Formula  Space group  Method  Result
La$_{2}$SeS$_{2}$  No. 62  HSE06  theoretical E$_{g}$ (direct) 1.41 eV; crystallographic density D$_{x}$ 5.38 g cm⁻³; formation energy with respect to competing phases -5 meV atom⁻¹
Ra2SiS4  C2/m  r2SCANh  theoretical E$_{g}$ (direct) 4.07 eV; theoretical band gap with SOC 3.88 eV; crystallographic density D$_{x}$ 5.04 g cm⁻³; formation energy with respect to competing phases 55 meV atom⁻¹
Tl$_{3}$BeF$_{5}$  No. 225  HSE06  theoretical E$_{g}$ (direct) 4.59 eV
IrAsP  No. 14  HSE06  theoretical E$_{g}$ (direct) 1.75 eV